Computed values

crystal & case & theory & remark & change in apparent activation energy relative to the clean surface, both measured from the gas phase [eV] \\
\hline
H2* dissociation to 2 H* on Cp/Ru(10-15) at 2.4 Cp/nm² & in-plane cell area 1.69 nm² & r²SCAN+rVV10//rev-vdW-DF2 & the same calculation in rev-vdW-DF2 missed its lab check on clean surfaces' barriers; the search may have missed a lower arrangement of the layer; the clean surface's cell may differ in width; the top lies below the separated reactants or products & -0.01 \\
reaction Mo((CH3)3CN)2(N(CH3)2)2* → Mo((CH3)3CN)2(N(CH3)2)* + N(CH3)2* on Mo(110) precovered with 9.1 NH per nm² & in-plane cell area 1.75 nm² & optB88-vdW//rev-vdW-DF2 & the same calculation in rev-vdW-DF2 missed its lab check on clean surfaces' barriers; the layer rearranges into a higher form than its reference, and a lower one may exist; it binds differently on the clean surface & 3.66 \\
the reaction Rh(cod)(Cp)* + O* → Rh(cyclo[CH2CH2CHCHCH2CHCHCH])(Cp)* + OH* on Rh(111) precovered with 5.1 O per nm² & 1.57 nm² cell, cod: 1,5-cyclooctadiene & r²SCAN+rVV10//rev-vdW-DF2 & the same calculation in rev-vdW-DF2 missed its lab check on clean surfaces' barriers; the slab's lower magnetic state isn't used; the clean surface's cell may differ in width; it binds differently on the clean surface & 0.72 \\
the reaction Cu(acac)2* → Cu(acac)* + acac* on Al-terminated θ-CuAl2(001) precovered with 3.8 CH3 per nm² & 1.83 nm² cell, acac: acetylacetonate & optB88-vdW//rev-vdW-DF2 & the same calculation in rev-vdW-DF2 missed its lab check on clean surfaces' barriers; the barrier may be far too high, as the path may not begin at the reactant's lowest pose; the surface itself rearranges; the layer rearranges into a higher form than its reference, and a lower one may exist; the search may have missed a lower arrangement of the layer; an earlier saddle may be higher; the clean surface's value is doubtful; it binds differently on the clean surface & 0.13 \\